Computed values

* AsCu₂ (P4/nmm), J ⟂ [010] within the (100) surface plane, single crystal, Fuchs-Sondheimer-type diffuse surfaces with p = 0: r2SCAN + a Boltzmann size-effect model (remark: not checked against measurements; its bulk resistivity comes from a calculation that missed its lab check) 295 K resistivity of a square nanowire, 5 nm × 5 nm cross-section 49.5 μΩ cm, 295 K resistivity of a square nanowire, 10 nm × 10 nm cross-section 32.7 μΩ cm, 295 K resistivity of a square nanowire, 20 nm × 20 nm cross-section 24.6 μΩ cm
* Al₂Pd (Fm3̄m), orientation-averaged, single crystal, diffuse surface scattering (p = 0): r2SCAN + spin-orbit coupling + a Boltzmann size-effect model (remark: not checked against measurements; its bulk resistivity comes from a calculation that missed its lab check) 295 K resistivity of a square nanowire, 5 nm × 5 nm cross-section 21.7 μΩ cm, 295 K resistivity of a square nanowire, 10 nm × 10 nm cross-section 14.0 μΩ cm, 295 K resistivity of a square nanowire, 20 nm × 20 nm cross-section 10.0 μΩ cm, 295 K resistivity of a square nanowire, 50 nm × 50 nm cross-section 7.74 μΩ cm
* Nb2AlC MAX phase (P63/mmc), averaged over orientations, single crystal with fully diffuse surfaces: RPBE + a Boltzmann size-effect model (remark: not checked against measurements; its bulk resistivity comes from a calculation that missed its lab check) 295 K resistivity of a square nanowire, 5 nm × 5 nm cross-section 72.3 μΩ cm, 295 K resistivity of a square nanowire, 10 nm × 10 nm cross-section 50.2 μΩ cm, 295 K resistivity of a square nanowire, 20 nm × 20 nm cross-section 39.1 μΩ cm, 295 K resistivity of a square nanowire, 50 nm × 50 nm cross-section 32.7 μΩ cm
* CaGe₂Ni₂ (I4/mmm), J ⟂ [11̄0] within the (110) surface plane, single crystal, Fuchs-Sondheimer-type diffuse surfaces with p = 0: r2SCAN + a Boltzmann size-effect model (remark: not checked against measurements; its bulk resistivity comes from a calculation that missed its lab check) 295 K resistivity of a square nanowire, 5 nm × 5 nm cross-section 30.8 μΩ cm, 295 K resistivity of a square nanowire, 10 nm × 10 nm cross-section 23.8 μΩ cm, 295 K resistivity of a square nanowire, 20 nm × 20 nm cross-section 20.0 μΩ cm
* YNi2Si2 (I4/mmm), (111) top surface, current along [1-10], single crystal with fully diffuse surfaces: r2SCAN + a Boltzmann size-effect model (remark: not checked against measurements; its bulk resistivity comes from a calculation that missed its lab check) 295 K resistivity of a square nanowire, 5 nm × 5 nm cross-section 42.2 μΩ cm, 295 K resistivity of a square nanowire, 10 nm × 10 nm cross-section 32.0 μΩ cm, 295 K resistivity of a square nanowire, 20 nm × 20 nm cross-section 26.5 μΩ cm
* Be₂Ta₃ (P4/mbm), orientation-averaged, single crystal, diffuse surface scattering (p = 0): r2SCAN + a Boltzmann size-effect model (remark: not checked against measurements; its bulk resistivity comes from a calculation that missed its lab check; the phonons aren't converged) 295 K resistivity of a square nanowire, 5 nm × 5 nm cross-section 52.4 μΩ cm, 295 K resistivity of a square nanowire, 10 nm × 10 nm cross-section 42.1 μΩ cm, 295 K resistivity of a square nanowire, 20 nm × 20 nm cross-section 37.2 μΩ cm, 295 K resistivity of a square nanowire, 50 nm × 50 nm cross-section 34.4 μΩ cm
* beta-zirconium monosilicide, J ⟂ [100] within the (011) surface plane, single crystal, Fuchs-Sondheimer-type diffuse surfaces with p = 0: r2SCAN + a Boltzmann size-effect model (remark: not checked against measurements; its bulk resistivity comes from a calculation that missed its lab check) 295 K resistivity of a square nanowire, 5 nm × 5 nm cross-section 55.9 μΩ cm, 295 K resistivity of a square nanowire, 10 nm × 10 nm cross-section 34.7 μΩ cm, 295 K resistivity of a square nanowire, 20 nm × 20 nm cross-section 23.9 μΩ cm
* AlCTa₂ MAX phase, J ⟂ [11̄00] within the (112̄0) surface plane, single crystal, Fuchs-Sondheimer-type diffuse surfaces with p = 0: r2SCAN + a Boltzmann size-effect model (remark: not checked against measurements; its bulk resistivity comes from a calculation that missed its lab check) 295 K resistivity of a square nanowire, 5 nm × 5 nm cross-section 155 μΩ cm, 295 K resistivity of a square nanowire, 10 nm × 10 nm cross-section 104 μΩ cm, 295 K resistivity of a square nanowire, 20 nm × 20 nm cross-section 77.4 μΩ cm
* Li₅N₃Ni₃ (P6̄2m), orientation-averaged, single crystal, diffuse surface scattering (p = 0): RPBE + a Boltzmann size-effect model (remark: not checked against measurements; its bulk resistivity comes from a calculation that missed its lab check) 295 K resistivity of a square nanowire, 5 nm × 5 nm cross-section 525 μΩ cm, 295 K resistivity of a square nanowire, 10 nm × 10 nm cross-section 277 μΩ cm, 295 K resistivity of a square nanowire, 20 nm × 20 nm cross-section 153 μΩ cm, 295 K resistivity of a square nanowire, 50 nm × 50 nm cross-section 79.1 μΩ cm
* CuS₂ (copper disulphide) (Pnnm), J ⟂ [010] within the (101) surface plane, single crystal, Fuchs-Sondheimer-type diffuse surfaces with p = 0: r2SCAN + a Boltzmann size-effect model (remark: not checked against measurements; its bulk resistivity comes from a calculation that missed its lab check) 295 K resistivity of a square nanowire, 5 nm × 5 nm cross-section 36.7 μΩ cm, 295 K resistivity of a square nanowire, 10 nm × 10 nm cross-section 27.9 μΩ cm, 295 K resistivity of a square nanowire, 20 nm × 20 nm cross-section 23.6 μΩ cm
* NbRh₃ (Pm3̄m), orientation-averaged, single crystal, diffuse surface scattering (p = 0): RPBE + a Boltzmann size-effect model (remark: not checked against measurements; its bulk resistivity comes from a calculation that missed its lab check) 295 K resistivity of a square nanowire, 5 nm × 5 nm cross-section 28.6 μΩ cm, 295 K resistivity of a square nanowire, 10 nm × 10 nm cross-section 19.2 μΩ cm, 295 K resistivity of a square nanowire, 20 nm × 20 nm cross-section 14.3 μΩ cm, 295 K resistivity of a square nanowire, 50 nm × 50 nm cross-section 11.4 μΩ cm
* Cu3Au-type Ir₃Ti, orientation-averaged, single crystal, diffuse surface scattering (p = 0): PBEsol + a Boltzmann size-effect model (remark: not checked against measurements; its bulk resistivity comes from a calculation that missed its lab check) 295 K resistivity of a square nanowire, 5 nm × 5 nm cross-section 26.8 μΩ cm, 295 K resistivity of a square nanowire, 10 nm × 10 nm cross-section 19.0 μΩ cm, 295 K resistivity of a square nanowire, 20 nm × 20 nm cross-section 15.0 μΩ cm, 295 K resistivity of a square nanowire, 50 nm × 50 nm cross-section 12.7 μΩ cm
* C15 Mo₂Zr (Fd3̄m), (111) surface orientation, [101̄] transport direction, no grain boundaries, purely diffuse surface scattering: r2SCAN + a Boltzmann size-effect model (remark: not checked against measurements; its bulk resistivity comes from a calculation that missed its lab check) 295 K resistivity of a square nanowire, 5 nm × 5 nm cross-section 33.2 μΩ cm, 295 K resistivity of a square nanowire, 10 nm × 10 nm cross-section 23.3 μΩ cm, 295 K resistivity of a square nanowire, 20 nm × 20 nm cross-section 18.0 μΩ cm
* δ-Ni₃Sb, (110) top surface, current along [001], single crystal, fully diffuse surfaces, setting with a < b: r2SCAN + a Boltzmann size-effect model (remark: not checked against measurements; its bulk resistivity comes from a calculation that missed its lab check) 295 K resistivity of a square nanowire, 5 nm × 5 nm cross-section 29.6 μΩ cm, 295 K resistivity of a square nanowire, 10 nm × 10 nm cross-section 20.3 μΩ cm, 295 K resistivity of a square nanowire, 20 nm × 20 nm cross-section 15.7 μΩ cm
* ordered Mg₀.₅Zn₀.₅Ag (Fm3̄m), orientation-averaged, single crystal, diffuse surface scattering (p = 0): PBEsol + a Boltzmann size-effect model (remark: not checked against measurements; its bulk resistivity comes from a calculation that missed its lab check) 295 K resistivity of a square nanowire, 5 nm × 5 nm cross-section 21.5 μΩ cm, 295 K resistivity of a square nanowire, 10 nm × 10 nm cross-section 13.1 μΩ cm, 295 K resistivity of a square nanowire, 20 nm × 20 nm cross-section 8.82 μΩ cm, 295 K resistivity of a square nanowire, 50 nm × 50 nm cross-section 6.24 μΩ cm
* C49 titanium disilicide, orientation-averaged, single crystal, diffuse surface scattering (p = 0): RPBE + a Boltzmann size-effect model (remark: not checked against measurements; its bulk resistivity comes from a calculation that missed its lab check) 295 K resistivity of a square nanowire, 5 nm × 5 nm cross-section 79.1 μΩ cm, 295 K resistivity of a square nanowire, 10 nm × 10 nm cross-section 50.8 μΩ cm, 295 K resistivity of a square nanowire, 20 nm × 20 nm cross-section 36.3 μΩ cm, 295 K resistivity of a square nanowire, 50 nm × 50 nm cross-section 27.8 μΩ cm